reaction Ru(C2H5)Cp(CO)2* + O* → Ru(C2H5)(CO)2* + cyclo[CH(O)CHCHCHCH]* on Ru(0001) precovered with 5.0 O per nm², slab cell with a surface area of 1.59 nm² by rev-vdW-DF2 (remark: this method missed its lab check on clean surfaces' barriers; the barrier may be too high, as the path starts above the reactants' lowest state; only an estimate, as no saddle converged) -> Ea relative to separately adsorbed reactants 2.02 eV